Within DFT-LDA, ordered BeSiP1.5As0.5 (#5) is found to have a hole effective mass (harmonic mean over directions) of 0.283 m₀. Al3CuGaInS8 (#160) was studied in DFT (PBEsol), where its hole effective mass (harmonic mean over directions) equals 0.875 m₀, its modulus of rigidity (Hill average) equals 38.81 GPa, its E_Hill equals 101.9 GPa, its elastic tensor component C11 equals 156.7 GPa and its elastic tensor component C12 equals 62.56 GPa.